Calculated properties

| crystal | space group | system | theory | remark | result |
|---|---|---|---|---|---|
| Hf₄NbC₂N₃ | Cm | Cl dopant on a C site (site 1 of 2), on 1 of 6 sublattice sites | r2SCAN+SOC | - | mean density of states in a window of roughly ±0.4 eV centred on E_F 0.311 states/eV per atom |
| Ba₄Y₄SbAs₃ | Amm2 | - | r2SCAN | - | mean density of states in a window of roughly ±0.4 eV centred on E_F 1.018 states/eV per atom; ΔH_mix relative to BaYAs (I4/mmm) and BaYSb (I4/mmm) 10.50 meV per atom |
| gamma-Nb₄N₃ | - | Mn dopant on a Nb site (5-fold site), on 1 of 20 sublattice sites | HSE06 | - | mean density of states in a window of roughly ±0.4 eV centred on E_F 0.320 states/eV per atom; spin polarization P close to the Fermi level 0.93 %; net spin magnetic moment per cell 3.92 Bohr magnetons; maximum site-projected spin moment 4.122 Bohr magnetons |
| gersdorffite (nickel arsenic sulfide) | P2₁3 | neutral antisite S on the As sublattice, supercell of 24 atoms | v2-sregTM | - | mean density of states in a window of roughly ±0.4 eV centred on E_F 0.536 states/eV per atom |
| Nb₂W₂S₅Se₃ | Pm | Sb dopant on a Se site (site 1 of 3), on 1 of 6 sublattice sites | rev-vdW-DF2 | - | mean density of states in a window of roughly ±0.4 eV centred on E_F 0.512 states/eV per atom |
| Rh₂PtIn | I4/mmm | - | PBEsol | - | mean density of states in a window of roughly ±0.4 eV centred on E_F 1.084 states/eV per atom |
| CaRu6P4 | P-6m2 | S substituting for P (9-fold site), 1 in 12 | r2SCAN+rVV10 | - | mean density of states in a window of roughly ±0.4 eV centred on E_F 0.493 states/eV per atom |
| Ru3RhPt | P3m1 | Pd substituting for Rh (next to 6 Rh and 6 Ru), 16.7% Pd | HSE06 | - | mean density of states in a window of roughly ±0.4 eV centred on E_F 0.787 states/eV per atom |
| Ca₂PdCuP₂ | P6̄m2 | Ag dopant on a Pd site, on 1 of 4 sublattice sites | MS-PBEl | doubtful | mean density of states in a window of roughly ±0.4 eV centred on E_F 0.181 states/eV per atom |
| α-Sn | Fd-3m | Lu substituting for Sn, 3.12% Lu | HISS | - | mean density of states in a window of roughly ±0.4 eV centred on E_F 0.171 states/eV per atom |
| MoAl₅ | C2/c | Sr dopant on a Mo site, on 1 of 6 sublattice sites | r2SCAN-L | - | mean density of states in a window of roughly ±0.4 eV centred on E_F 0.312 states/eV per atom |
| YSi₃ | I4/mmm | - | mBEEF | - | mean density of states in a window of roughly ±0.4 eV centred on E_F 0.335 states/eV per atom |